Calculated properties

Cs2Rh2NiS4 (Cmcm) / SCAN+rVV10 (remark: doubtful: it includes the strain energy of another functional's geometry) / energy difference ΔE with respect to the Fmmm ordered configuration: -10.54 meV/atom